First-principles data

ordered In0.5GaAl1.5As2Bi [Cm, no. 8] | DFT-r2SCAN | mean separation ⟨d⟩ between bismuth and its 4 closest neighbors: 2.703 Å
K2CaCdBiSb [I2_12_12_1, no. 24] | DFT-HSE06 | mean separation ⟨d⟩ between bismuth and its 4 closest neighbors: 3.131 Å